Calculated properties

## Hf₃NiC (Cmcm)
r2SCAN results
mean Bader basin volume (Hf): 14.9 Å³
mean Bader basin volume (Ni): 21.3 Å³
mean Bader basin volume (C): 14.1 Å³

## BaCoZnP (P4/nmm)
r2SCAN+rVV10 results
magnetisation: 0.067 T
spin polarisation at Fermi level: 24 %

## LiCaBi (Pnma)
r2SCAN shifted to the HSE06 gap + spin-orbit coupling results
refractive index at 589 nm (along a): 4.02
refractive index at 589 nm (along b): 3.93
refractive index at 589 nm (along c): 4.11

## Cr₃FeRh₆ (P2₁/m)
r2SCAN results
magnetic moment: 0.00 μB per atom

## NiCu₃Au₄ (Pmmm)
r2SCAN results
states at the Fermi level per eV per atom of its element (Ni 3d): 1.05
states at the Fermi level per eV per atom of its element (Cu 3d): 0.11
states at the Fermi level per eV per atom of its element (Au 5d): 0.10

## monoclinic Lu₂O₃ (C2/m)
r2SCAN results
electron effective mass: 0.99 electron masses

## LaZn3Ge (Cmcm)
r2SCAN results
bulk modulus: 82 GPa

## CsPb2F5 (I4/mmm)
r2SCAN shifted to the HSE06 gap + spin-orbit coupling results
onset of direct absorption at 1 per μm: 4.27 eV
calculated onset above band gap: 0.00 eV
onset of direct absorption at 10 per μm: 4.67 eV
direct absorption at 589 nm: 0.00 per μm
efficiency of an ideal solar cell 0.5 μm thick by direct absorption: 0.0 %

## FeC6O4Cl2·3H2O (C2/c)
r2SCAN+U+rVV10 shifted to the HSE06 gap results
refractive index at 589 nm (at 24° from a): 1.76
refractive index at 589 nm (along b): 1.86
refractive index at 589 nm (at 27° from c): 2.20

## MgMoTeO₆ (P2₁2₁2)
r2SCAN+rVV10 results
gap slope with pressure: -44.3 meV/GPa
calculated gap slope with log volume: 2.71 eV
calculated least direct gap slope with log volume: 2.47 eV
hydrostatic bulk modulus: 61.2 GPa

## CaPd₃Ga₂ (P6/mmm)
r2SCAN results
field gradient Vzz (Ca): 1.08 ×10²¹ V/m²
field gradient's asymmetry (Ca): 0.00
quadrupole coupling size (Ca): 1.06 MHz
highest NQR line (Ca): 0.228 MHz
field gradient Vzz (Pd): -6.19 ×10²¹ V/m²
field gradient's asymmetry (Pd): 0.06

## Ni₆OF₁₁ (P1)
r2SCAN+U results
elastic constant (C11): 143 GPa
elastic constant (C12): 110 GPa
elastic constant (C13): 101 GPa
elastic constant (C22): 167 GPa
elastic constant (C23): 92.4 GPa
elastic constant (C33): 202 GPa

## TaV₂Ga (P4/mmm)
r2SCAN results
sizes of spin moments (with spin-orbit coupling, V): 1.79 μB

## BaMnSe₂ (P2₁/c)
HSE06 results
calculated band gap: 3.37 eV

## Cu₃CrSe₄ (I4̄2m)
r2SCAN results
formation energy: -0.32 eV per atom

## BiCuF₅ (C2/c)
r2SCAN results
gap slope with pressure: -46.0 meV/GPa
calculated gap slope with log volume: 3.19 eV
calculated least direct gap slope with log volume: 3.15 eV
log moment slope with log volume: 0.10
hydrostatic bulk modulus: 69.4 GPa